Formula & Symmetry & Method & Result \\
\hline
chalcopyrite MgP2Si & - & r2SCAN+rVV10 & dn_avg/dP -0.26 10⁻³ per GPa; max. stress optical coefficient (SOC) 29.91 per TPa; maximum acousto-optical figure of merit n⁶p²/(ρv³) for longitudinal sound waves 2.58 10⁻¹⁵ s³/kg; maximum Brillouin figure of merit n⁷p²/(ρv) 112 10⁻⁹ m² s/kg \\
O5V2 & Pnma, no. 62 & r2SCAN+rVV10 & dn_avg/dP 29.16 10⁻³ per GPa; max. stress optical coefficient (SOC) 28.65 per TPa; maximum acousto-optical figure of merit n⁶p²/(ρv³) for longitudinal sound waves 57.3 10⁻¹⁵ s³/kg; maximum Brillouin figure of merit n⁷p²/(ρv) 1601.4 10⁻⁹ m² s/kg \\
Br4SrZn & I-42m, no. 121 & r2SCAN+rVV10 & dn_avg/dP 23.98 10⁻³ per GPa; maximum acousto-optical figure of merit n⁶p²/(ρv³) for longitudinal sound waves 31.57 10⁻¹⁵ s³/kg; maximum Brillouin figure of merit n⁷p²/(ρv) 276 10⁻⁹ m² s/kg \\
HgO2Ra & R-3m, no. 166 & r2SCAN+rVV10 & dn_avg/dP 13.58 10⁻³ per GPa; maximum acousto-optical figure of merit n⁶p²/(ρv³) for longitudinal sound waves 10.41 10⁻¹⁵ s³/kg; maximum Brillouin figure of merit n⁷p²/(ρv) 226.4 10⁻⁹ m² s/kg \\